DFT results

| Compound | Space group | Theory | Mean electron mass [electron masses] |
|---|---|---|---|
| Zr₂TiSnO₈ | I4̄m2, no. 119 | LDA+U | 0.80 |